| Compound | Space group | Case | Theory | Remark | Result |
|---|---|---|---|---|---|
| NaLiCoS2 | Cm | - | mBEEF | - | largest local magnetic moment (spin contribution) 2.400 Bohr magnetons |
| GaAlN2 | P3m1 | P3m1 chemical order, 50% hetero-pairs | LAK | doubtful: it includes the strain energy of another functional's geometry | relative energy vs. the P3m1 ordering with 25% heteroatomic pairs 0.709 meV/atom |